Calculated properties

Calculations on Ti₃PtSi₄ (Pm) with PET-OMAD-S (machine-learned potential) yield an enthalpy of formation of -0.7 eV per atom. Calculations on InSbPAs (Pmm2) with PET-MAD-S 1.6 (machine-learned potential) yield a lowest zone-centre optic mode frequency (negative when imaginary) of 70.10 cm⁻¹. Calculations on KYSn₂O₆ (Amm2) with GLLB-SC yield a direction-averaged hole mass m_h (harmonic mean) of 1.835 m₀. Calculations on Fe₂Co₃Au₃ (P4̄m2) with RPBE yield a magnetic moment of 1.4 μB/atom. Calculations on Zr2VN3 (C2/m) with DFT (r2SCAN) yield a magnetic moment of 0.0 μB/atom. Calculations on ordered Sr₀.₅Ca₀.₅ZrO₃ (P4/mmm) with DFT (PBE) yield an enthalpy of formation of -3.2 eV per atom. Calculations on rock-salt barium monoselenide (Fm3̄m) (uniaxially strained by +3.6% along [111], zero transverse strain) with DFT (PBEsol) yield a lowest zone-centre optic mode frequency (negative when imaginary) of 97.23 cm⁻¹, an average high-frequency dielectric constant of 5.394, an isotropically averaged refractive index n(λ → ∞) of 2.322 and an optical birefringence (extraordinary minus ordinary) of 0.019. As measured, unstrained BaSe (cubic, Fm-3m) has a refractive index of 2.268 (at 589 nm, 298 K). As measured, unstrained BaSe (rock-salt, Fm-3m) has an electronic permittivity of 4.97. With DFT (PBEsol), we obtain for TaWN2 (Pmm2) (+0.75% biaxial strain in the (001) plane) a density of electronic states g(E) within roughly 0.4 eV on either side of the Fermi level of 0.389 states/eV per atom.